DFT results

Crystal & Case & Theory & Remark & Result \\
\hline
reaction Zr(cyclo[C(CH2)CHCHCHCH])* → Zr* + cyclo[C(CH2)CHCHCHCH]* on Al-terminated D023-ZrAl3(110) & - & rev-vdW-DF2 & a much lower path may exist & Zr-C bond length in the transition state (breaking bond) 3.39 Å; ν$_{imag}$ of the transition state (magnitude, slab frozen) 102 cm^-1; net Bader charge of the adsorbate at the transition state -0.70 e; zero-point energy correction to the forward activation energy -0.08 eV \\
reaction Zr(MeCp)2* + H* → Zr(MeCp)* + MeCpH* on Si-terminated ZrSi2(021) (axes c < a < b) & MeCpH: 1-methylcyclopentadiene & rev-vdW-DF2 & the saddle is only one stage's, and another may be higher; DFT didn't follow the whole path & Zr-C bond length in the transition state (breaking bond) 2.58 Å; r(C···H) of the newly forming bond in the transition structure 1.40 Å; ν$_{imag}$ of the transition state (magnitude, slab frozen) 1030 cm^-1; net Bader charge of the adsorbate at the transition state 0.68 e; zero-point energy correction to the forward activation energy -0.10 eV \\